compound & functional & remark & result \\
\hline
interstitial H in amorphous In-Ga-Mg oxide (In:Ga:Mg = 1:1:1) & HISS & a learned potential made the glass; not checked against measurements; leaves out levels buried in the valence band; some of its traps are shallow in r2SCAN, and may ionise in a larger cell & site-to-site scatter (1σ) of the occupied KS defect level, charge state -1, hydroxyl and two trapped electrons 0.55 eV \\
O vacancy occupied by a single H atom in amorphous In-W-Zn-O (In:W:Zn = 3:1:2) & HSE06 (relaxed in HSE06) & a learned potential made the glass; not checked against measurements; leaves out levels buried in the valence band & std. dev. over sites of the occupied defect KS level, charge -1 0.34 eV \\